Calculated properties

- TcSiP in C2/m: PBEsol, Reuss's bound at 300 K Reuss bulk modulus at 300 K by PBEsol 198 GPa
- DyInPb$_{2}$ in P4/mmm: PBEsol, Reuss's bound at 300 K Reuss bulk modulus at 300 K by PBEsol 54.6 GPa
- Zr$_{4}$Sb$_{3}$ in I$\bar{4}$3d: PBEsol, Reuss's bound at 300 K Reuss bulk modulus at 300 K by PBEsol 112.1 GPa
- La$_{2}$Hg$_{2}$Cd$_{12}$Zn$_{3}$ in C2/m: PBEsol, Reuss's bound at 300 K Reuss bulk modulus at 300 K by PBEsol 64 GPa
- LaRu6Pd2Ga8 in I4/mmm: PBEsol, Reuss's bound at 300 K Reuss bulk modulus at 300 K by PBEsol 161.1 GPa
- Sm3Er3Tl2 in Im-3m: PBEsol, Reuss's bound at 300 K Reuss bulk modulus at 300 K by PBEsol 50.5 GPa
- LaOsSi$_{3}$ in I4mm: PBEsol, Reuss's bound at 300 K Reuss bulk modulus at 300 K by PBEsol 124 GPa
- Nd$_{2}$ThN$_{3}$ in Immm: PBEsol, Reuss's bound at 300 K Reuss bulk modulus at 300 K by PBEsol 157.4 GPa
- TbNiIn$_{2}$ in Cmcm: PBEsol, Reuss's bound at 300 K Reuss bulk modulus at 300 K by PBEsol 86.6 GPa
- Ga$_{2}$Al$_{4}$Si$_{5}$P$_{5}$ in R3m: PBEsol, Reuss's bound at 300 K Reuss bulk modulus at 300 K by PBEsol 83.6 GPa
- NaMgHgBi in F$\bar{4}$3m: PBEsol, Reuss's bound at 300 K Reuss bulk modulus at 300 K by PBEsol 34 GPa
- Y$_{2}$Ru$_{3}$Si$_{5}$ in Ibam: PBEsol, Reuss's bound at 300 K Reuss bulk modulus at 300 K by PBEsol 163.9 GPa
- HoCu2In in Fm-3m: PBEsol, Reuss's bound at 300 K Reuss bulk modulus at 300 K by PBEsol 94.8 GPa
- SmThB4C4 in P4/m: PBEsol, Reuss's bound at 300 K Reuss bulk modulus at 300 K by PBEsol 174 GPa
- PaZrTc$_{2}$ in Fm$\bar{3}$m: PBEsol, Reuss's bound at 300 K Reuss bulk modulus at 300 K by PBEsol 174 GPa
- Re3C in P63/mmc: PBEsol, Reuss's bound at 300 K Reuss bulk modulus at 300 K by PBEsol 393.9 GPa
- PdP3 in Im-3: PBEsol, Reuss's bound at 300 K Reuss bulk modulus at 300 K by PBEsol 119.8 GPa
- rock-salt SrS in Fm-3m: PBEsol, Reuss's bound at 300 K Reuss bulk modulus at 300 K by PBEsol 51 GPa [experiment: bulk modulus 58 GPa]
- Ba$_{3}$SnO in P6$_{3}$/m: PBEsol, Reuss's bound at 300 K Reuss bulk modulus at 300 K by PBEsol 27.3 GPa
- Na$_{3}$Y(BO$_{3}$)$_{2}$ in P2$_{1}$2$_{1}$2$_{1}$: PBEsol, Reuss's bound at 300 K Reuss bulk modulus at 300 K by PBEsol 60.3 GPa
- YNiC in P4$_{2}$/mmc: PBEsol, Reuss's bound at 300 K Reuss bulk modulus at 300 K by PBEsol 138.1 GPa
- L12 NbRh$_{3}$: PBEsol, Reuss's bound at 300 K Reuss bulk modulus at 300 K by PBEsol 273 GPa
- GdCo$_{2}$RhB$_{2}$ in Cmmm: PBEsol, Reuss's bound at 300 K Reuss bulk modulus at 300 K by PBEsol 215.9 GPa
- Li5Pt6P6 in Im-3m: PBEsol, Reuss's bound at 300 K Reuss bulk modulus at 300 K by PBEsol 87.6 GPa
- L12 HfAl$_{3}$ in Pm$\bar{3}$m: PBEsol, Reuss's bound at 300 K Reuss bulk modulus at 300 K by PBEsol 105 GPa
- tetragonal Pd2Si2Tm in I4/mmm: PBEsol, Reuss's bound at 300 K Reuss bulk modulus at 300 K by PBEsol 138 GPa
- TmHg2Zn in Fm-3m: PBEsol, Reuss's bound at 300 K Reuss bulk modulus at 300 K by PBEsol 75.5 GPa
- InSn7 in P-43m: PBEsol, Reuss's bound at 300 K Reuss bulk modulus at 300 K by PBEsol 39.1 GPa
- RbNaO in P4/nmm: PBEsol, Reuss's bound at 300 K Reuss bulk modulus at 300 K by PBEsol 32 GPa
- Be$_{2}$SiC$_{2}$ in P4$_{2}$/nmc: PBEsol, Reuss's bound at 300 K Reuss bulk modulus at 300 K by PBEsol 188.8 GPa
- YZn$_{4}$Al$_{4}$P$_{8}$ in P3m1: PBEsol, Reuss's bound at 300 K Reuss bulk modulus at 300 K by PBEsol 81.4 GPa
- tetragonal As2NdNi2 in P4/nmm: PBEsol, Reuss's bound at 300 K Reuss bulk modulus at 300 K by PBEsol 128.6 GPa